Task: estimate the r²SCAN+rVV10 result for CdSn2Te (I-42d).
Answer: net magnetic moment 0.0 μB per atom